First-principles data

formula; symmetry; case; method; remark; result
RuCrP; Pnma; -; LDA (VWN); -; magnetic moment 0.00 Bohr magnetons per atom
AlAgSiTe₂Se₂; P1; -; HSE06; -; atomic volume 28.6 Å3/atom
MoTi₂Zr; P4/mmm; -; r2SCAN; -; "reflectivity at 589 nm 56.76 %; refractive index n (λ = 589 nm) 3.247; k at 589 nm 3.464; refractive index n (λ = 193 nm) 0.810; k at 193 nm 2.187"
Rh; -; -1.2% [111] uniaxial strain; HSE06; -; "electronic density of states near the Fermi level (within about 0.2 eV) 0.870 states/eV per atom; mean carrier speed at the Fermi energy 8.148 10⁵ m/s; strain-induced change in total energy 2.958 meV atom⁻¹; σ (uniaxial, tension positive) -6.051 GPa"
CuRbC₂; P4₂/mmc; -; r2SCAN+rVV10; -; average electron effective mass 0.41 m0
MnBa₂P₂O₈; C2/m; +0.8% biaxial strain parallel to (001); HISS; -; theoretical E_gap 4.56 eV
Zn₄Mg₃S₅Se₂; R3m; -; MACE-MPA-0 (machine-learned potential); -; atomic volume 22.6 Å3/atom
MgBa₂F₆; I4/mmm; -; vdW-DF2; -; theoretical direct gap E_g,dir 6.565 eV
CsRbMgH4; Cmcm; -; r2SCAN0; -; theoretical E_gap 5.09 eV
Ni₄CoPtFe₂; P4/mmm; -; PBEsol+DMFT; -; "max. long-lived d moment (PM state) 2.523 μB; largest instantaneous d-shell magnetic moment 2.748 μB"
PbMn₄Sc₄Si₃; I4mm; ferromagnetic (101) sheets with alternating magnetization; PBEsol; doubtful: the cells may differ in a second way, such as a distortion that only some of them made, so their differences needn't come from the stated change; atomic volume 16.3 Å3/atom
Bi2Sb2Te3; R-3m; -; r2SCAN+rVV10; -; "C44 27.29 GPa; Poisson's ratio (Hill) 0.264; polycrystalline longitudinal sound velocity 2.896 km s⁻¹; speed of sound (shear waves, polycrystal) 1.641 km s⁻¹; Debye temperature from elastic constants 168.8 K"
Fr₂TeCl₆; Fm3̄m; -; MGGAC; -; "onset of the high-absorption region (α ≥ 10/μm) 3.538 eV; reflectivity at 589 nm 10.27 %; refractive index n (λ = 589 nm) 1.943; k at 589 nm 0.000; refractive index n (λ = 193 nm) 1.863; k at 193 nm 1.735"
CoZr₄Se₈; C2/m; -; r2SCAN; -; atomic volume 23.2 Å3/atom
HgIn₄Te₃; P2/c; -; PET-MAD-S 1.6 (machine-learned potential); -; ΔH_f -0.30 eV per atom
MnFeCo6; Cmmm; -; BEEF-vdW; -; "electronic density of states near the Fermi level (within about 0.4 eV) 1.379 states/eV per atom; spin polarization ratio near the Fermi energy -19.21 %; maximum local spin moment 2.202 μB"